Computed values

compound & symmetry & case & method & remark & result \\
\hline
wurtzite Zn₀.₆₇Mg₀.₃₃O with gallium substituted on 8.33% of cation sites and a compensating cation-vacancy concentration of 4.17% of cation sites & - & σ = 0, single SQS configuration, Zn₂₆Mg₁₆Ga₄O₄₈ & HSE06 hybrid DFT & not checked against measurements & square of the thickness-mode electromechanical coupling factor kt 16.6 % \\
splitting of SiI₂OCH₃* into CH₃O* and SiI₂* on the silicon-terminated (021) face of ZrSi₂ (c the shortest axis, b the longest) & - & - & r2SCAN+rVV10//rev-vdW-DF2 & the same calculation in rev-vdW-DF2 missed its lab check; a lower path, on which other bonds change too, may exist & activation energy from the adsorbed reactant 1.08 eV \\
amorphous indium zinc oxide with an atomic In:Zn ratio of 5:1 & - & O atom (neighbours In at 2.13 Å (which has 5 O), In at 2.16 Å (5 O), In at 2.28 Å (6 O), In at 2.38 Å (5 O); 2.61 Å from the defect) at interstitial H (charge -1; as H on metal; nearest metals In at 1.9 Å, In at 1.9 Å, In at 2.3 Å, In at 3.0 Å and Zn at 3.6 Å) & LAK ΔSCF on r2SCAN geometries & not checked against measurements; a learned potential made the glass; usually not the lowest form at this charge; without the cell's charged background, about 0.2 eV higher per unit of positive charge & O 1s core-level binding energy shift relative to the O average in the defect-free film -0.43 eV \\
CHC adsorbed on Ru/Si-terminated CsCl-type RuSi(110) precovered with 9.3 SiCl per nm² & - & lateral cell area: 0.97 nm² & r2SCAN+rVV10//rev-vdW-DF2 & the same calculation in rev-vdW-DF2 missed its lab check on clean surfaces; the surface itself rearranges; the layer rearranges into a lower form than its reference & reaction energy of formation from gaseous CH₄ and gaseous H₂ 4.92 eV; ΔE_ads relative to the clean surface (positive = weaker adsorption) 1.39 eV \\
amorphous Ga-Zn oxide (Ga:Zn = 2:1) & - & O atom (bonded to 2 Ga and 1 Zn; 3.85 Å from the defect) (the higher in coupling of 2 such) at interstitial H (charge +1; as a hydroxyl; nearest metals Zn at 2.4 Å, Zn at 2.5 Å, Ga at 2.6 Å, Zn at 2.7 Å and Ga at 3.0 Å) & r2SCAN meta-GGA & such values missed their lab check; a learned potential made the glass; includes a lasting rearrangement of the glass & ¹⁷O quadrupole coupling constant (C_Q) 5.42 MHz; η (EFG) 0.36 \\
amorphous HfO2 with 6.7 OH per nm², then modified (added HCl: 0.8 per nm²) & - & recoil ejection of H2O from the surface, H₂O with 1 O-Hf bond to the surface given a translational kick straight out along the normal, its O starting 0.73 Å under the highest atom, in a 1.19 nm² cell at 0 K & r2SCAN+rVV10 on r2SCAN geometries & not checked against measurements; a learned potential made the glass & single-point removal energy of neutral H₂O with no geometry optimization 2.36 eV \\
diffusion of the Co self-interstitial along the coincidence interface of Si-terminated CoSi2(111) with N-terminated WC-type TaN(0001) & - & domain-matched at 7:12 surface unit cells, 10.9° twist, TaN carrying strains of -2.2% and -2.2% & r2SCAN meta-GGA & this method missed its lab check; an idealized interface; not relaxed in its magnetic state; a lower structure may exist; the clean interface may be only metastable & E_segr vs the same defect in bulk CoSi₂ (<0 = bound) -0.04 eV \\
amorphous InGaZnO_x (In/Ga/Zn molar ratio 1/1/4) & - & In atom (bonded to 5 O; 3.47 Å from the defect) at interstitial H (charge +1; as a hydroxyl; nearest metals Zn at 2.3 Å, Ga at 2.6 Å, Ga at 2.7 Å, In at 2.9 Å and Zn at 2.9 Å) & HSE06 on r2SCAN geometries & such values missed their lab check, which had only other elements; a learned potential made the glass; the sign means little, as η is near 1 & ¹¹⁵In NQCC (C_Q) 106 MHz \\
wurtzite GaN & P63mc & vacancy of Ga next to interstitial F, net spin 1 μB at charge -1 and 0 μB at charge -2 & DD-r2SCAN & - & (1-/2-) thermodynamic transition level above the valence band edge 2.27 eV; (1-/2-) thermodynamic transition level below the conduction band edge 1.42 eV \\
the aqueous cleavage of the Si-C bond of Si(OH)2F-CH3 (a cluster model of a low-k organosilicate) by two HF & - & 3 further explicit waters, etchant at 1 mol/L, its parts already together, associative path & LC-ωPBE-D3(BJ)/SMD//B3LYP-D4 & this method missed its lab check & G(reactant complex) − G(separated reactants) at 25 °C 20.7 kJ mol⁻¹; ΔG‡(TS1) vs. separated reactants (Si–F formation, 25 °C) 62.0 kJ mol⁻¹; ΔG(INT1, adduct) at 25 °C relative to separated reactants 43.9 kJ mol⁻¹; G(TS2) − G(separated reactants) at 25 °C (TS2: Si–F formation + 2 H transfers) 100.2 kJ mol⁻¹; Gibbs free energy of the second intermediate (adduct) relative to the separated reactants at 25 °C 35.8 kJ mol⁻¹; ΔG_TS3 (relative to separated reactants, Si-C breaking, H transfer, T = 25 °C) 144.7 kJ mol⁻¹ \\
gaseous Ni(PF3)4 & - & 10 Pa in 100 Pa of N2 & unimolecular rate theory on r2SCAN-D4//PBE0-D3(BJ) & the same calculation in ωB97M-V missed its lab check on main-group rates & log10 of the upper limit to the total single-step unimolecular decomposition rate in s⁻¹ at 100 °C -4.4; log10 of the upper limit to the total single-step unimolecular decomposition rate in s⁻¹ at 200 °C 0.8; log10 of the upper limit to the total single-step unimolecular decomposition rate in s⁻¹ at 300 °C 4.1; minimum possible temperature for the overall single-step unimolecular decomposition rate to reach 0.01 s⁻¹ 140 °C \\
bare In₀.₅Ga₀.₅As (110) substrate & - & S atom (bonded to H and C, and to Ga of the surface) of intact adsorbed EtSH, adsorbate coverage of 0.69 per nm² & PBEsol ΔSCF on r2SCAN+rVV10 geometries & not checked against measurements; the alloy is an ordered stand-in & ΔBE(S 2p3/2) vs. S bonded to H and C in EtSH(g) -0.81 eV \\
Mg-Si co-doped wurtzite Al₀.₇₅Sc₀.₂₅N with 2.08% Mg and 2.08% Si on the cation sites & - & no applied stress, one quasirandom Al₃₄Sc₁₂SiMgN₄₈ supercell, lowest-energy route found for polarity inversion of 48 f.u., path unconstrained & r2SCAN+rVV10 & not checked against measurements & polarization switching barrier 75.4 meV per formula unit \\
OH⁻ attack on SiH₂(OH)-H in water leading to Si–H cleavage & - & 1 M etchant, 3 more waters treated explicitly, associative channel & DLPNO-CCSD(T)/CBS//B3LYP-D4 plus ωB97M-V/SMD solvation & this method missed its lab check & G(reactant complex) − G(separated reactants) at 25 °C -13.0 kJ mol⁻¹; Gibbs energy of activation for TS1 measured from the separated reactants (Si-O formation and H transfer, 25 °C) 46.5 kJ mol⁻¹; ΔG(INT1, adduct) at 25 °C relative to separated reactants 15.5 kJ mol⁻¹; Gibbs energy at 25 °C of the second transition state, where the silicon–hydrogen bond breaks, referenced to infinitely separated reactants 52.4 kJ mol⁻¹; Gibbs free energy change at 25 °C from the separated reactants to the second intermediate, with the bond broken and a new group bonded to the central atom 23.0 kJ mol⁻¹; ΔG(separated reactants → H-transfer TS3) at 25 °C 23.7 kJ mol⁻¹ \\
OH⁻-mediated Ta–O bond scission in the Ta₂O₅ model cluster TaO(OH)₂-OTaO(OH)₂ in water & - & 4 additional explicit water molecules, 1 M etchant, hydrolysis & r2SCAN-D4/SMD//B3LYP-D4 & this method missed its lab check; includes the metal's uptake of water; the metal may hold too few waters; forms with a further bridge, which can be much lower, were left out & G(reactant complex) − G(separated reactants) at 25 °C -142.9 kJ mol⁻¹; ΔG‡ (Ta–O cleavage, 25 °C, vs. separated reactants) -86.5 kJ mol⁻¹; Gibbs free energy of the product complex relative to the separated reactants at 25 °C -112.2 kJ mol⁻¹ \\
short-circuited TiN(111)/ZrO₂(001)/TiN(111) capacitor with a polar Pca2_1 film and Ti-terminated electrodes & - & 8 cation planes thick, rock-salt TiN strained to fit the film, abrupt single-domain model, polarization counted from cubic fluorite, with 1 O removed for each outermost cation at its top interface, polarized away from the top interface & r2SCAN+rVV10 & not checked against measurements; a band edge is near the Fermi level in r2SCAN+rVV10, so carriers may spill into the film & normal component of the electric field within the film (negative if directed against the polarisation) -4.9 MV/cm \\
amorphous InGaZnO_x (In/Ga/Zn molar ratio 2/1/3) & - & In atom (bonded to 4 O; to 5 O without the defect; 2.75 Å from the defect) at an O vacancy holding one H (charge +1; as H on metal; the missing O was bonded to 4 In; nearest metals In at 2.1 Å, In at 2.2 Å, In at 2.4 Å, In at 2.7 Å and Zn at 3.0 Å) & r2SCAN meta-GGA & not checked against measurements; a learned potential made the glass; without the cell's charged background, about 0.2 eV higher per unit of positive charge; with the core hole its sign may differ & In 1s BE shift (initial state only) vs. mean In BE of the defect-free film 0.44 eV; defect-induced initial-state shift in the In 1s binding energy of the same atom 0.53 eV \\
FeRu₂(CO)₁₂(s) & - & molecular crystal, space group Aea2, 4 formula units per primitive cell & rev-vdW-DF2 & this method missed its lab check on differences between like compounds & ΔZPVE (solid → vapor) -4.1 kJ mol⁻¹ \\
Zn interstitial in a-Ga₂O₃ & - & Fermi level in the centre of the gap & HSE06 on r2SCAN geometries & not checked against measurements; a learned potential made the glass & energetically favored charge state 2 e \\
a-Si₃N₄ (NH₂ areal density = 4.3 nm⁻², NH areal density = 4.3 nm⁻²) & - & etch step (*N)2Si(OH)2 + H2O(g) → (*N)Si(OH)3 + *NH (H2O breaking the Si-N back bond, with a neighbouring group of the surface as the proton's relay; once the site has reacted with 1 H2O), Si site with initial bond lengths Si-O 1.65, 1.66 Å and Si-N 1.74, 1.74 Å, breaking the 1.74 Å bond, 1.16 nm² cell & r2SCAN+rVV10 & not checked against measurements; one patch of a glass that a learned potential made; one site of one small amorphous model; the surface is metastable, as it has a lower form & adsorption energy E_ads before reaction (negative = exothermic) -0.77 eV; reaction energy at the most favourable site found (product relative to separated reactants) -1.45 eV \\
4H-SiC & - & pair made of a substitutional vanadium impurity at the Si site and a Si antisite on the C site, 4H polytype, charge 0, spin 1/2, on the quasi-cubic site of C and the quasi-cubic site of Si, about C1 symmetry, nucleus: Si with 3 C at 1.88 to 1.89 Å and 1 Si at 2.19 Å, 3.77 Å from the atom with the most spin & HSE06 hybrid DFT & - & spin density integrated over the atom's Voronoi cell 0.007 electrons; s-projected spin magnetization within the atom's PAW sphere 0.002 electrons; PAW-sphere p spin population of the atom 0.004 electrons \\
wet-etch step in which F⁻(aq) cleaves the B-O bond of BF₂-OSi(OH)₃ (model cluster for borosilicate glass) & - & 1 M etchant, 3 more waters treated explicitly, associative channel & ωB97M-V/C-PCM//B3LYP-D4 & this method missed its lab check & G_rel of the intermediate (adduct, 25 °C, separated reactants as reference) -58.4 kJ mol⁻¹ \\
α-Al2O3 & R-3c & Cl on O's site next to Si on Al's site, charge 0, C1 symmetry, atom: the defect's Si, with 3 O as neighbours & r2SCAN meta-GGA & - & highest single-atom vibrational wavenumber with all other atoms frozen 554 cm-1; Einstein wavenumber along the intermediate principal axis (all other atoms fixed) 541 cm-1; Einstein wavenumber along the softest principal axis (all other atoms fixed) 502 cm-1 \\
clean monoclinic ZrO₂(-111) surface & - & F atom (in C5HF6O2; bonded to C; one of 6 alike) of reacted hexafluoroacetylacetone (enol) (split into C5HF6O2 (on Zr) and H (on O)), adsorbate coverage of 0.75 per nm² & PBEsol ΔSCF on r2SCAN+rVV10 geometries & not checked against measurements; other products may be lower & F 1s chemical shift relative to F bonded to C in gas-phase Hhfac, mean over 6 alike atoms -1.28 eV \\
atomic H adsorbed on Si-terminated C54-TiSi2(111) precovered with 1.7 C6H6 per nm² & - & lateral cell area: 1.82 nm² & r2SCAN+rVV10//rev-vdW-DF2 & the same calculation in rev-vdW-DF2 missed its lab check on clean surfaces; the clean surface's cell may differ in width & ΔE_ads relative to the clean surface (positive = weaker adsorption) 0.04 eV \\
Ru & P63/mmc & adsorbed atomic S on the (0001) surface, unreconstructed, with the A step (close-packed, with a square microfacet), on the vicinal (01-19) surface with terraces 10.5 Å wide on average, between A and B steps in turn, one S per 8.1 Å of step, with S in the terrace's middle, in an fcc hollow, bonded to 3 Ru of the terrace & RPBE on rescaled PBEsol geometries & not checked against measurements & ΔE vs. lowest-energy terrace site 0.11 eV \\
protonolysis reaction TiI₄(g) + CH₃SH(g) → Ti(CH₃S)I₃(g) + HI(g) & - & - & transition-state theory with Eckart tunneling on PBE0-D3(BJ)//ωB97X-D3(BJ) & the same calculation in ωB97M-V missed its lab check on rates & log₁₀ of the rate coefficient in cm³ molecule⁻¹ s⁻¹ at 100 °C in the high-pressure limit -21.8; log₁₀ of the rate coefficient in cm³ molecule⁻¹ s⁻¹ at 200 °C in the high-pressure limit -20.1; log₁₀ of the rate coefficient in cm³ molecule⁻¹ s⁻¹ at 300 °C in the high-pressure limit -18.9; log₁₀ of the rate coefficient in cm³ molecule⁻¹ s⁻¹ at 400 °C in the high-pressure limit -18.1 \\
regular Hf atom (as a self-trapping site) near the interface of HfO2/SiO2 on Si(001) (model 2) & - & in a-HfO₂, 5.0 Å from interface 2, the first SiO₂–HfO₂ interface, 6-fold O-coordinated site & HISS & one site in one model; shallow levels aren't counted & stable charge state throughout the Si band gap 0.00 e \\
bond scission in CH₃* yielding CH₂* + H* on Si-terminated NbSi₂(10-12) after adsorption of an additional 11.7 Si atoms nm⁻² & - & lateral cell area: 1.53 nm² & harmonic transition-state theory on optB88-vdW//rev-vdW-DF2 & the same calculation in rev-vdW-DF2 missed its lab check on clean surfaces' barriers; the layer has a lower arrangement that the search missed & log₁₀ of the forward rate constant kf (s⁻¹) at 200 °C -4.0; log₁₀ of the forward rate constant kf (s⁻¹) at 300 °C -1.0; log₁₀ of the forward rate constant kf (s⁻¹) at 400 °C 1.1; log10 kb (s⁻¹ per site, unit coverages) at 300 °C -1.7 \\
amorphous InGaZnO_x (In/Ga/Zn molar ratio 1/3/2) & - & In atom (bonded to 5 O at 2.05 to 2.24 Å), no defects, quench #8 & LAK on r2SCAN geometries & such values missed their lab check, which had only other elements; a learned potential made the glass; the sign means little, as η is near 1 & ¹¹⁵In NQCC (C_Q) 223 MHz \\
rutile SnO₂ & - & pair made of a substitutional Zn impurity at the Sn site and a substitutional Sb impurity at the Sn site (Zn_Sn–Sb_Sn), most stable configuration of each charge state & HSE06 hybrid DFT & the supercell may bias an open shell's anisotropy; not checked against measurements & ε(+1/0) − E_VBM at ΔV/V = -1.5% (hydrostatic) 0.475 eV; ε(+1/0) − E_VBM at ΔV/V = +1.5% (hydrostatic) 0.498 eV; Fermi level above EV at which the stable charge state changes between +1 and 0, with -2% biaxial strain in the (001) plane 0.511 eV; Fermi level above EV at which the stable charge state changes between +1 and 0, with +2% biaxial strain in the (001) plane 0.473 eV; defect level E(+1/0) − Ev in the most stable orientation, uniaxially stressed along [100] to -1% strain 0.495 eV; defect level E(+1/0) − Ev in the most stable orientation, uniaxially stressed along [100] to +1% strain 0.492 eV \\
gaseous SbH2(NEt2) & - & name: (diethylamido)dihydridoantimony & binary-encounter-Bethe (BEB) theory on Hartree-Fock orbitals with an ωB97M-V threshold & this method missed its lab check & total electron ionization (EI) cross-section maximum 18.3 Å² \\